{"compound": "freestanding (011̄2)-oriented α-Al₂O₃ (corundum structure, R3̄c) film 8 cation layers thick", "system": "3 adsorbed H₂O per face per 24 Å² surface unit cell, indices based on a 4.8 × 4.8 × 13.0 Å unit cell", "method": "r2SCAN on r2SCAN+rVV10 geometries", "remark": "not checked against measurements", "energy relative to bulk corundum (α phase, R3̄c) and isolated H₂O at 0 K [meV per cation]": -120.4}